Relaxed structures from a DFT study of N on O's site next to N on O's site in InGaZnO4 (P2/m); Ga and Zn ordered in rows, on the O site with 2 Ga and 2 Zn at a mean 2.03 Å and the O site with 2 Ga and 2 Zn at a mean 2.03 Å

They can include metastable forms, forms that only their symmetry keeps from distorting, and reference structures, such as a clean host or a free molecule. Many lattices were held, and may come from another functional. Learned potentials proposed many of the starting structures, and made any amorphous part.

A supercell with the defect (24 Ga, 24 In, 2 N, 94 O and 24 Zn atoms, charge -1, net moment 1 μB), relaxed in HSE06:
168
Lattice="-6.6269 -7.6318 8.5523 -6.6422 7.5823 -8.6074 -3.3892 -9.5682 -8.6349" pbc="T T T"
O -9.961 -1.942 -14.941
Ga -8.353 -2.918 -14.735
O -13.311 -5.824 -12.803
O -6.771 -5.809 -12.763
O -8.358 -2.922 -12.791
O -9.999 -0.068 -12.81
O -10.006 -5.786 -12.671
O -11.648 -2.932 -12.694
O -8.31 2.814 -12.671
In -11.679 -4.846 -11.687
In -8.366 -4.833 -11.659
In -10.008 -1.975 -11.694
In -6.692 -1.955 -11.651
In -8.341 0.898 -11.666
O -11.693 -6.765 -10.676
O -6.706 -3.884 -10.681
O -8.373 -1.021 -10.668
O -10.014 -3.879 -10.56
O -8.377 -6.746 -10.542
Zn -11.675 -6.757 -8.694
Zn -5.038 -6.711 -8.719
Zn -6.684 -3.86 -8.701
Zn -8.351 -0.992 -8.681
Ga -13.356 -9.625 -8.636
Ga -6.725 -9.603 -8.612
Ga -8.375 -6.75 -8.609
Ga -10.021 -3.891 -8.619
Ga -5.028 -0.989 -8.586
Ga -6.678 1.859 -8.595
O -13.403 -7.736 -8.457
O -6.751 -7.711 -8.423
O -8.406 -4.859 -8.421
O -10.058 -2.015 -8.419
O -6.713 3.736 -8.4
O -9.972 -7.681 -8.311
O -11.622 -4.813 -8.32
O -4.979 -4.779 -8.296
O -6.635 -1.917 -8.302
O -8.279 0.947 -8.294
O -13.392 -9.611 -6.487
O -6.731 -9.595 -6.465
O -15.024 -6.767 -6.492
O -8.392 -6.75 -6.47
O -10.042 -3.897 -6.465
O -11.685 -1.025 -6.455
O -9.949 -9.555 -6.357
O -11.603 -6.702 -6.365
O -3.401 -3.863 -6.443
O -13.246 -3.844 -6.354
O -6.614 -3.814 -6.356
O -5.049 -1.009 -6.449
O -6.696 1.842 -6.425
O -8.33 4.692 -6.425
O -4.963 -6.67 -6.339
O -8.265 -0.958 -6.347
O -9.907 1.889 -6.305
O -4.945 4.772 -6.299
Ga -8.33 -10.525 -6.159
Ga -9.989 -7.679 -6.158
Ga -11.641 -4.819 -6.164
Ga -4.998 -4.787 -6.156
Zn -11.679 -10.534 -6.091
Zn -5.033 -10.523 -6.071
Zn -13.327 -7.684 -6.086
Zn -6.677 -7.663 -6.085
Ga -3.353 -7.642 -6.148
Zn -8.329 -4.81 -6.085
Zn -9.985 -1.955 -6.082
Ga -6.651 -1.933 -6.149
Ga -8.296 0.924 -6.129
Zn -3.344 -1.934 -6.049
Zn -4.987 0.929 -6.034
Zn -6.64 3.774 -6.021
O -9.987 -13.39 -4.16
O -8.35 -10.493 -4.205
O -9.999 -7.666 -4.215
O -11.648 -4.823 -4.221
O -5.009 -4.792 -4.217
O -13.291 -1.964 -4.218
O -6.659 -1.938 -4.212
O -8.302 0.909 -4.182
O -11.644 -10.48 -4.091
O -13.293 -7.666 -4.102
O -6.661 -7.66 -4.105
O -8.31 -4.794 -4.107
O -9.968 -1.933 -4.1
O -3.312 -1.911 -4.066
O -11.572 0.9 -4.037
O -4.975 0.928 -4.048
In -11.673 -12.451 -3.214
In -8.357 -12.438 -3.164
In -9.997 -9.572 -3.078
In -6.686 -9.569 -3.093
In -11.646 -6.719 -3.09
In -8.33 -6.709 -3.099
In -5.016 -6.7 -3.114
In -13.298 -3.868 -3.105
In -9.981 -3.856 -3.109
In -6.661 -3.845 -3.086
In -3.345 -3.832 -3.075
In -11.627 -1.009 -3.064
In -8.313 -0.993 -3.091
In -4.993 -0.985 -3.06
In -1.678 -0.968 -3.042
In -9.95 1.861 -3.035
In -6.641 1.863 -3.043
In -3.332 1.878 -3.026
O -11.69 -14.352 -2.143
O -6.72 -11.493 -2.105
O -8.351 -8.617 -2.082
O -10.001 -5.764 -2.089
O -3.375 -5.751 -2.083
O -11.653 -2.929 -2.091
O -5.007 -2.897 -2.1
O -6.671 -0.06 -2.055
O -8.365 -14.331 -1.994
O -10.004 -11.495 -2.008
O -11.653 -8.611 -1.973
O -5.015 -8.616 -1.988
O -13.301 -5.77 -1.988
O -6.669 -5.758 -2.019
O -8.332 -2.888 -2.012
O -1.676 -2.872 -1.934
O -9.95 -0.055 -1.943
O -3.333 -0.027 -1.918
Ga -8.368 -14.342 -0.061
Ga -10.011 -11.487 -0.074
Zn -6.688 -11.483 -0.124
Zn -8.314 -8.595 -0.094
Zn -9.961 -5.731 -0.092
Zn -3.368 -5.723 -0.07
Zn -11.617 -2.908 -0.097
Ga -8.277 -2.919 -0.064
Zn -5.052 -2.929 -0.086
Zn -6.639 -0.065 -0.063
Ga -5.031 -8.626 -0.034
Ga -6.691 -5.679 -0.043
Ga -1.686 -2.878 0.013
O -10.046 -9.606 0.142
N -5.067 -6.721 0.118
O -8.404 -12.463 0.162
O -11.69 -6.736 0.16
O -8.37 -1.035 0.212
O -1.715 -0.997 0.216
O -9.965 -15.263 0.26
O -6.62 -9.56 0.286
O -8.273 -6.665 0.306
O -9.908 -3.791 0.31
N -6.711 -3.845 0.315
O -3.28 -3.785 0.324
O -11.575 -0.969 0.285
O -4.923 -0.964 0.327
O -8.258 -8.587 2.233
O -6.662 -5.856 2.286
O -9.905 -5.715 2.253
Ga -6.641 -9.541 2.443
Ga -8.288 -6.699 2.447
Zn -6.645 -3.834 2.387
O -8.404 -2.879 2.37
O -4.858 -2.812 2.392
Zn -8.326 -12.412 2.499
Ga -9.955 -3.83 2.466
Ga -3.291 -3.805 2.483
Zn -4.96 -6.69 2.611
O -8.335 -6.716 4.404
In -6.641 -5.726 5.467
O -6.665 -7.64 6.511
Zn -6.633 -7.631 8.493
